At the r²SCAN level, trigonal O9 P3 Sn1 (P312, #149) shows a mean atomic volume of 16.3 Å3/atom.
According to r²SCAN, monoclinic Ba4 La1 O12 Ru3 (Cm, #8) has a mean atomic volume of 15.2 Å3/atom.